a free-standing (111) film of 6 cation layers cut from polar orthorhombic (Pca21) HfO2, polar axis c, bare | one-shot HSE06 on r2SCAN+rVV10 orbitals and geometries (remark: not checked against measurements; the k-mesh can miss a band edge) | ionisation energy (polarization's positive face) 5.28 eV | ionisation energy (polarization's negative face) 7.99 eV | electron affinity (polarization's positive face) 1.77 eV | electron affinity (polarization's negative face) 4.48 eV | calculated band gap (counting any surface states) 3.5 eV